DFT results

At the r2SCAN+rVV10 level, Br6H2Pd (C2/c) shows an electron density of states mass of 2.2 m_e, an effective density of conduction states at 300 K of 8e+19 per cm³, a distance to the next conduction band of 0.05 eV, a hole mass of 3.0 m_e, a hole density of states mass of 3.5 m_e and an effective density of valence states at 300 K of 1.6e+20 per cm³.

At the r2SCAN+rVV10 level, BrHIY (R3m) shows an electron density of states mass of 4.6 m_e, an effective density of conduction states at 300 K of 2.4e+20 per cm³, a distance to the next conduction band of 0.36 eV, a hole mass of 1.0 m_e, a hole density of states mass of 2.3 m_e and an effective density of valence states at 300 K of 8.8e+19 per cm³.

At the DFT-r2SCAN level, GdCrS3 (Pnma) shows an electron density of states mass of 0.56 m_e, an effective density of conduction states at 300 K of 1.1e+19 per cm³, a distance to the next conduction band of its spin of 0.38 eV, a hole mass of 0.58 m_e, a hole density of states mass of 0.68 m_e and an effective density of valence states at 300 K of 1.4e+19 per cm³.

According to r2SCAN+rVV10, Cl8NaSn2Y (P2/m) has an electron density of states mass of 1.2 m_e, an effective density of conduction states at 300 K of 3.3e+19 per cm³, a distance to the next conduction band of 0.05 eV, a hole mass of 1.6 m_e, a hole density of states mass of 3.3 m_e and an effective density of valence states at 300 K of 1.5e+20 per cm³.

According to r2SCAN+rVV10, CeNiRbS3 (Cmcm) has an electron density of states mass of 7.8 m_e, an effective density of conduction states at 300 K of 5.5e+20 per cm³, a distance to the next conduction band of its spin of 0.00 eV, a hole mass of 8.0 m_e, a hole density of states mass of 10 m_e and an effective density of valence states at 300 K of 8.4e+20 per cm³.

According to r2SCAN+rVV10, C16H17NO (P21) has an electron density of states mass of 6.5 m_e, an effective density of conduction states at 300 K of 4.2e+20 per cm³, a distance to the next conduction band of 0.00 eV, a hole mass of 4.2 m_e, a hole density of states mass of 4.1 m_e and an effective density of valence states at 300 K of 2.1e+20 per cm³.

At the r2SCAN+rVV10 level, As2CuRb5 (P63/mmc) shows an electron density of states mass of 0.26 m_e, an effective density of conduction states at 300 K of 3.3e+18 per cm³, a distance to the next conduction band of 0.75 eV, a hole mass of 2.3 m_e, a hole density of states mass of 4.4 m_e and an effective density of valence states at 300 K of 2.3e+20 per cm³.

At the DFT-r2SCAN level, GeH2K3NO3 (P-1) shows an electron density of states mass of 0.45 m_e, an effective density of conduction states at 300 K of 7.5e+18 per cm³, a distance to the next conduction band of 2.25 eV, a hole mass of 31 m_e, a hole density of states mass of 16 m_e and an effective density of valence states at 300 K of 1.7e+21 per cm³.

At the r2SCAN+rVV10 level, Cs2InBr5 (I4mm) shows an electron density of states mass of 0.50 m_e, an effective density of conduction states at 300 K of 8.9e+18 per cm³, a distance to the next conduction band of 1.88 eV, a hole mass of 2.8 m_e, a hole density of states mass of 6.7 m_e and an effective density of valence states at 300 K of 4.3e+20 per cm³.

At the r2SCAN+U level, O7V3Zn (Pnma) shows an electron density of states mass of 6.5 m_e, an effective density of conduction states at 300 K of 4.1e+20 per cm³, a distance to the next conduction band of its spin of 0.00 eV, a distance to the conduction bottom of the other spin of 0.58 eV, a hole mass of 24 m_e and a hole density of states mass of 14 m_e.

At the DFT-r2SCAN level, Li2N6NaNb3 (C2/m) shows an electron density of states mass of 1.5 m_e, an effective density of conduction states at 300 K of 4.6e+19 per cm³, a distance to the next conduction band of 0.43 eV, a hole mass of 0.48 m_e, a hole density of states mass of 1.5 m_e and an effective density of valence states at 300 K of 4.6e+19 per cm³.

According to DFT-r2SCAN, TlSrInF6 (Imma) has an electron density of states mass of 2.9 m_e, an effective density of conduction states at 300 K of 1.3e+20 per cm³, a distance to the next conduction band of 0.97 eV, a hole mass of 4.4 m_e, a hole density of states mass of 6.9 m_e and an effective density of valence states at 300 K of 4.6e+20 per cm³.

At the r2SCAN+rVV10 level, BaCaCl6Rb2 (P21/c) shows an electron density of states mass of 0.43 m_e, an effective density of conduction states at 300 K of 7.1e+18 per cm³, a distance to the next conduction band of 0.42 eV, a hole mass of 9.5 m_e, a hole density of states mass of 13 m_e and an effective density of valence states at 300 K of 1.2e+21 per cm³.

According to DFT-r2SCAN, K4HgNp3O12 (Im-3m) has an electron density of states mass of 0.84 m_e, an effective density of conduction states at 300 K of 1.9e+19 per cm³, a distance to the next conduction band of its spin of 0.23 eV, a hole density of states mass of 50 m_e, an effective density of valence states at 300 K of 8.8e+21 per cm³ and a distance to the next valence band of its spin of 0.00 eV.

According to DFT-r2SCAN, CaLaN3Pu (P21/m) has an electron density of states mass of 1.0 m_e, an effective density of conduction states at 300 K of 2.6e+19 per cm³, a distance to the next conduction band of its spin of 0.00 eV, a distance to the conduction bottom of the other spin of 0.25 eV, a hole mass of 1.5 m_e and a hole density of states mass of 2.0 m_e.

According to r2SCAN+rVV10, C4O4Ru (Ibam) has an electron density of states mass of 7.9 m_e, an effective density of conduction states at 300 K of 5.6e+20 per cm³, a distance to the next conduction band of 0.00 eV, a hole mass of 2.5 m_e, a hole density of states mass of 4.9 m_e and an effective density of valence states at 300 K of 2.8e+20 per cm³.

At the r2SCAN+rVV10 level, CaKPSe4 (P21/m) shows an electron density of states mass of 0.73 m_e, an effective density of conduction states at 300 K of 1.6e+19 per cm³, a distance to the next conduction band of 0.26 eV, a hole mass of 1.2 m_e, a hole density of states mass of 2.0 m_e and an effective density of valence states at 300 K of 6.8e+19 per cm³.

According to r2SCAN+rVV10, CaCl3H (P21/c) has an electron density of states mass of 13 m_e, an effective density of conduction states at 300 K of 1.2e+21 per cm³, a distance to the next conduction band of 0.00 eV, a hole mass of 3.2 m_e, a hole density of states mass of 4.5 m_e and an effective density of valence states at 300 K of 2.4e+20 per cm³.

According to r2SCAN+U, GdMo5O8 (P21/c) has an electron density of states mass of 7.6 m_e, an effective density of conduction states at 300 K of 5.2e+20 per cm³, a distance to the next conduction band of its spin of 0.00 eV, a hole mass of 4.4 m_e, a hole density of states mass of 4.9 m_e and an effective density of valence states at 300 K of 2.7e+20 per cm³.

At the DFT-r2SCAN level, Ag2Na2S4Th (C2/m) shows an electron density of states mass of 0.38 m_e, an effective density of conduction states at 300 K of 5.8e+18 per cm³, a distance to the next conduction band of 0.23 eV, a hole mass of 1.2 m_e, a hole density of states mass of 2.0 m_e and an effective density of valence states at 300 K of 7.2e+19 per cm³.

At the DFT-r2SCAN level, La2N5PuTa (Cmc21) shows an electron density of states mass of 0.62 m_e, an effective density of conduction states at 300 K of 1.2e+19 per cm³, a distance to the next conduction band of its spin of 0.48 eV, a distance to the conduction bottom of the other spin of 0.30 eV, a hole mass of 2.8 m_e and a hole density of states mass of 3.3 m_e.

At the r2SCAN+U level, Al2Li3NiO6 (P-1) shows an electron density of states mass of 10 m_e, an effective density of conduction states at 300 K of 8.4e+20 per cm³, a distance to the next conduction band of its spin of 1.44 eV, a hole mass of 2.5 m_e, a hole density of states mass of 3.6 m_e and an effective density of valence states at 300 K of 1.7e+20 per cm³.

At the r2SCAN+rVV10 level, Cl6Rb3Sc (Fm-3m) shows an electron density of states mass of 11 m_e, an effective density of conduction states at 300 K of 8.8e+20 per cm³, a distance to the next conduction band of 0.00 eV, a hole mass of 3.4 m_e, a hole density of states mass of 12 m_e and an effective density of valence states at 300 K of 9.9e+20 per cm³.

According to r2SCAN+rVV10, GeTe3Tl3 (P-1) has an electron density of states mass of 0.52 m_e, an effective density of conduction states at 300 K of 9.4e+18 per cm³, a distance to the next conduction band of 0.14 eV, a hole mass of 0.78 m_e, a hole density of states mass of 1.6 m_e and an effective density of valence states at 300 K of 5.1e+19 per cm³.

At the r2SCAN+U+rVV10 level, Br5ClMoRb2 (Fmm2) shows an electron density of states mass of 2.2 m_e, an effective density of conduction states at 300 K of 8.2e+19 per cm³, a distance to the next conduction band of its spin of 1.27 eV, a hole mass of 2.0 m_e, a hole density of states mass of 4.0 m_e and an effective density of valence states at 300 K of 2e+20 per cm³.

At the DFT-r2SCAN level, BaCuO5Pr2 (P4/mbm) shows an electron density of states mass of 11 m_e, an effective density of conduction states at 300 K of 9.1e+20 per cm³, a distance to the next conduction band of its spin of 0.00 eV, a distance to the conduction bottom of the other spin of 0.78 eV, a hole mass of 6.5 m_e and a hole density of states mass of 8.6 m_e.

At the r2SCAN+rVV10 level, Al(NO3)(SeO4)·7H2O (P-1) shows an electron density of states mass of 9.7 m_e, an effective density of conduction states at 300 K of 7.6e+20 per cm³, a distance to the next conduction band of 0.05 eV, a hole density of states mass of 21 m_e, an effective density of valence states at 300 K of 2.3e+21 per cm³ and a distance to the next valence band of 0.00 eV.

According to r2SCAN+rVV10, C8H5F (P21) has an electron density of states mass of 4.4 m_e, an effective density of conduction states at 300 K of 2.3e+20 per cm³, a distance to the next conduction band of 0.11 eV, a hole mass of 15 m_e, a hole density of states mass of 11 m_e and an effective density of valence states at 300 K of 9.4e+20 per cm³.

At the DFT-r2SCAN level, Rb2KSnF8 (P2/m) shows an electron density of states mass of 8.7 m_e, an effective density of conduction states at 300 K of 6.5e+20 per cm³, a distance to the next conduction band of its spin of 4.27 eV, a distance to the conduction bottom of the other spin of 4.05 eV, a hole mass of 23 m_e and a hole density of states mass of 14 m_e.

According to DFT-r2SCAN, GdAlH6 (R-3m) has an electron density of states mass of 0.50 m_e, an effective density of conduction states at 300 K of 8.9e+18 per cm³, a distance to the next conduction band of its spin of 0.35 eV, a hole mass of 0.85 m_e, a hole density of states mass of 5.3 m_e and an effective density of valence states at 300 K of 3.1e+20 per cm³.

At the DFT-r2SCAN level, Ra2Pt3O8 (C2/m) shows an electron density of states mass of 7.2 m_e, an effective density of conduction states at 300 K of 4.8e+20 per cm³, a distance to the next conduction band of 0.25 eV, a hole mass of 2.0 m_e, a hole density of states mass of 2.6 m_e and an effective density of valence states at 300 K of 1.1e+20 per cm³.

According to r2SCAN+U, CrF6LiTl2 (Fm-3m) has an electron density of states mass of 1.8 m_e, an effective density of conduction states at 300 K of 6.2e+19 per cm³, a distance to the next conduction band of its spin of 0.38 eV, a distance to the conduction bottom of the other spin of 0.82 eV, a hole mass of 2.4 m_e and a hole density of states mass of 3.4 m_e.